Q: What does DD-r2SCANH give for RbAlC2O6 [R-3] (on the lattice of KAlC2O6)?
A: The calculated bandgap is 9.20 eV.

Task: estimate the rSCAN result for Cs2Na2SeIBr [I4mm].
Answer: calculated bandgap 2.68 eV